Simulation summary

With r2SCAN, we obtain for Ba2HoReO6 [No. 225] an electric field gradient Vzz at Ba of -0.16 ×10²¹ V/m², a Ba quadrupolar asymmetry parameter ηQ of 0.00, a modulus of the barium nuclear quadrupole coupling e²Qq/h of 0.885 MHz, a highest pure quadrupole resonance frequency of barium of 0.442 MHz, an electric field gradient Vzz at O of 2.22 ×10²¹ V/m² and an O quadrupolar asymmetry parameter ηQ of 0.12. With r2SCAN, we obtain for Cs4Au2Cl [No. 43] an electric field gradient Vzz at Cl of -0.27 ×10²¹ V/m², a Cl quadrupolar asymmetry parameter ηQ of 0.15, a modulus of the chlorine nuclear quadrupole coupling e²Qq/h of 0.530 MHz and a highest pure quadrupole resonance frequency of chlorine of 0.266 MHz. With r2SCAN, we obtain for TiNb2B2 [No. 127] an electric field gradient Vzz at Ti of 3.02 ×10²¹ V/m², a Ti quadrupolar asymmetry parameter ηQ of 0.00, a modulus of the titanium nuclear quadrupole coupling e²Qq/h of 18.0 MHz, a highest pure quadrupole resonance frequency of titanium of 3.86 MHz, an electric field gradient Vzz at Nb of 5.63 ×10²¹ V/m² and a Nb quadrupolar asymmetry parameter ηQ of 0.43. With r2SCAN, we obtain for LiYOTe [P4/nmm] an electric field gradient Vzz at Li of -0.054 ×10²¹ V/m², a Li quadrupolar asymmetry parameter ηQ of 0.00, a modulus of the lithium nuclear quadrupole coupling e²Qq/h of 0.052 MHz, a highest pure quadrupole resonance frequency of lithium of 0.026 MHz, an electric field gradient Vzz at Y of 9.51 ×10²¹ V/m² and an Y quadrupolar asymmetry parameter ηQ of 0.00.